Calculated properties

LAK on r2SCAN geometries run on non-crystalline InGaZnO4 formed by cooling at 270 kelvin per picosecond, O atom (neighbours Zn at 1.92 Å (which has 5 O), Zn at 1.97 Å (4 O), In at 2.02 Å (5 O); 3.97 Å from the defect) at an O vacancy holding one H (charge -1; as H on metal; the missing O was bonded to 1 In, 1 Ga and 1 Zn; nearest metals Zn at 1.5 Å, Ga at 2.0 Å, In at 2.8 Å, In at 3.2 Å and Ga at 3.3 Å) (remark: such values missed their lab check; a learned potential made the glass; it may ionize in a larger cell; metals trap two of the electrons, and in HSE06 such forms are almost never as stable as charge +1; the sign means little, as η is near 1) finished: C_Q(¹⁷O) = -2.30 MHz, quadrupolar asymmetry parameter ηQ = 0.90
hybrid DFT (HSE06) run on c-Si, N on a lattice site neighboring O at an interstitial site (N(Si)–O(i)), most favourable atomic arrangement for each defect charge (remark: it may have changed its form) finished: charge transition level ε(0/-1) relative to the VBM at -2% biaxial strain in the (001) plane, most favorable defect orientation = 0.670 eV
transition-state theory on HSE06-D3(BJ)//r2SCAN+rVV10 run on amorphous SiO2 with 4.1 OH per 100 Å² of surface, reaction O-H* + MoOF4 → O-MoOF3* + HF at a full inhibitor layer of bis(dimethylamino)dimethylsilane (bound by SiMe2(NMe2)2 + H* → SiC4H12N* + C2H7N; 2.1 per nm²), 1.45 nm² supercell, gas pressure 10 Pa (remark: not checked against measurements; one patch of a glass that a learned potential made; the slab has a lower form; with estimated vibrations) finished: lg(r_net / s⁻¹) per site, competing pathways excluded, T = 250 °C = -3.7, lg(r_net / s⁻¹) per site, competing pathways excluded, T = 400 °C = -3.1, lg(r_net / s⁻¹) per site, competing pathways excluded, T = 550 °C = -2.7
rev-vdW-DF2//r2SCAN+rVV10 run on rearranged bare monoclinic HfO2(001) after replacement of 8.5 O/nm² with 2 F each, reaction O(surface) + 2 HF(g) → 2 F(surface) + H2O(g), A = 1.05 nm² per surface cell (remark: not checked against measurements; a rebuilt layer, which a real surface needn't reach) finished: average ΔE of reaction over the coverage range from zero to the present coverage = -1.87 eV, interval-averaged reaction energy (coverage from 5.7/nm² to the current coverage) = -1.26 eV